r2SCAN run on cubic BSb, substitutional silicon on the boron site, 1/16 substitution finished: energy of substitution = 1.40 eV
PBE+D3(BJ) run on beta-Sn₃N₄, substitutional oxygen on the nitrogen site (site 2 of 2), 1/16 substitution (remark: doubtful: it includes the strain energy of another functional's geometry) finished: energy of substitution = -2.35 eV
PBE run on Ru4GeSi3 (space group R3), In substituting for Ge, 1 in 4 (remark: doubtful: it includes the strain energy of another functional's geometry) finished: energy of substitution = 1.52 eV
PBEsol run on HfZrGe2O8 (space group C2), In substituting for Ge (site 2 of 2), 1 in 4 (remark: doubtful: it relaxed to a cell whose proportions differ from the given one's by over 8%) finished: energy of substitution = 2.97 eV
PBE run on Y₂CH₂ (space group P3̄m1), substitutional nitrogen on the carbon site, 1/6 substitution (remark: doubtful: it includes the strain energy of another functional's geometry) finished: energy of substitution = -2.87 eV
AM05 run on Ga6 N5 P1 (space group Cm), substitutional carbon on the nitrogen site (site 3 of 5), 1/10 substitution (remark: doubtful: it includes the strain energy of another functional's geometry) finished: energy of substitution = 2.33 eV
r²SCAN+rVV10 run on GeSb2STe3 (space group R3m), Bi substituting for Ge, 1 in 4 finished: energy of substitution = 0.21 eV
PET-OMat-S (machine-learned potential) run on B1 In1 P2 (space group P4̄m2), substitutional zinc on the indium site, 1/8 substitution finished: energy of substitution = -0.80 eV
r2SCAN run on Lu1 Na1 S2 (space group R3̄m), substitutional nitrogen on the sulfur site, 1/14 substitution finished: energy of substitution = 3.83 eV
r2SCAN run on Ge5 Si7 (space group P3m1), substitutional phosphorus on the silicon site (site 4 of 7), 1/21 substitution (remark: doubtful: it includes the strain energy of another functional's geometry) finished: energy of substitution = 0.55 eV
LDA run on Se4 Ta1 W1 (space group P3̄m1), substitutional arsenic on the selenium site (site 4 of 4), 1/24 substitution (remark: doubtful: it includes the strain energy of another functional's geometry) finished: energy of substitution = 1.74 eV
LDA run on Ga1 In1 S1 Se1 (space group R3m), substitutional cadmium on the indium site, 1/7 substitution (remark: doubtful: it includes the strain energy of another functional's geometry) finished: energy of substitution = 0.90 eV
MACE-MPA-0 (machine-learned potential) run on Ge1 Hf1 N4 Sn2 (space group Cm), substitutional vanadium on the germanium site, 1/4 substitution finished: energy of substitution = -2.07 eV
PET-OMat-S+D3(BJ) (machine-learned potential) run on Bi1 I2 S2 Sb1 (space group Pmc2₁), substitutional tin on the bismuth site, 1/4 substitution finished: energy of substitution = 0.12 eV
PBEsol run on Al1 As4 Ga1 In2 (space group Pmm2), substitutional cadmium on the gallium site, 1/4 substitution (remark: doubtful: it includes the strain energy of another functional's geometry) finished: energy of substitution = 0.91 eV
PBEsol run on AlTaO4 (space group C2/m), Cl substituting for O (site 1 of 4), 1 in 24 finished: energy of substitution = 5.73 eV